We ran MACE-MPA-0 (machine-learned potential) on MoW3Nb (space group Fmm2) and found that its Hill shear modulus is 123.2 GPa, its VRH-averaged elastic modulus E is 327.6 GPa, its isotropic Poisson ratio (VRH) is 0.330, its longitudinal wave velocity of the polycrystalline aggregate is 5.685 km s⁻¹, its polycrystalline shear wave velocity is 2.865 km s⁻¹ and its elastic Debye temperature θD is 376.6 K. When Mn2Fe4MgZnN2 (space group I4/mmm) is calculated with PET-OMat-S (machine-learned potential), the Hill shear modulus is 57.13 GPa, the VRH-averaged elastic modulus E is 135.5 GPa, the maximum zone-centre vibrational frequency of the computational cell is 562.8 1/cm, the energy of mixing ΔE_mix (reference states: MnFe2ZnN and MnFe2MgN, both in space group P4/mmm) is 3.480 meV/atom, the isotropic Poisson ratio (VRH) is 0.186 and the longitudinal wave velocity of the polycrystalline aggregate is 4.689 km s⁻¹.